Computed values

With linear response in r²SCAN, we obtain for TiAl3-type HfGa₃ an electron-phonon coupling constant λ of 0.29.
Calculations on Cu₂Ga₂Te₃S in C2, #5 with HSE06 yield a theoretical minimum direct band gap of 1.42 eV and a theoretical band gap with SOC of 1.26 eV.
With Boltzmann equation in r²SCAN, we obtain for orthorhombic beryllium silicon nitride in Pna2₁, #33 a r2SCAN BTE coherent share of κ_lat at room temperature of 0.17 %, a lattice thermal conductivity anisotropy ratio κ_max/κ_min at room temperature (BTE, r2SCAN) of 1.04, a lowest principal lattice thermal conductivity at room temperature from the phonon Boltzmann equation with r2SCAN force constants of 140.96 W m⁻¹ K⁻¹, a r2SCAN BTE mode-averaged phonon linewidth normalized by frequency at room temperature of 0.16 % and an average lattice thermal conductivity at room temperature from the Boltzmann transport equation with r2SCAN of 144.53 W m⁻¹ K⁻¹.
Calculations on Hf₂NbMn₃ in P2₁/m, #11 (wavelength: 633, thickness: 10) with r²SCAN, for the best-conducting or the mean polarisation (remark: above a zero of ε1 at 0.87 eV that is too damped to count) yield a lowest plasmon energy for the most conductive or the average polarisation of 19.65 eV.